Computed values

Crystal, Symmetry, Case, Functional, Result, experimental value
face-centered cubic Rh, -, -, DFT-PBEsol, unit-cell parameter a 3.783 Å; mass per unit volume 12.63 g/cc; nearest-neighbor distance averaged over all atoms 2.675 Å; avg. distance from Rh to its 12 NNs 2.675 Å, "a = 3.798 Å, density 12.5 g/cm³ (fcc, 298 K)"
wurtzite ZnO, -, -0.5% biaxial strain in the (0001) plane, PET-MAD-S 1.6 (machine-learned potential), total energy per atom referenced to zero strain 0.413 meV per atom; direction-averaged in-plane stress σ_ip (positive for tension) -1.124 GPa, -
zinc-blende CdSe, F4̄3m, +2.4% biaxial strain in the (111) plane, GW (G₀W₀@PBE), theoretical band gap E_g 1.04 eV, "unstrained CdSe (zincblende, F-43m): band gap 1.7 eV (300 K)"
CaZn₂As₂, P3̄m1, at 6 GPa, DFT-PBEsol, volumetric change -7.575 %, -